r²SCAN predicts that K2NpW3O12 in R-3m has an electron eff. mass (ab plane) of 1.6 m_0 and an effective mass of electrons along the crystallographic c axis of 1.1 m_0.

r²SCAN+rVV10 shifted to the HSE06 gap predicts that Na2Pb3ThSe6 in C2/m has a n∞ of 2.89, an ion-clamped dielectric constant of 8.36, a real part of the complex refractive index at 589 nm of 3.24, a zero-frequency electronic birefringence Δn(0) of 0.118, a birefringence at a wavelength of 589 nm of 0.179 and a direct absorption onset at α = 1 μm⁻¹ of 2.72 eV.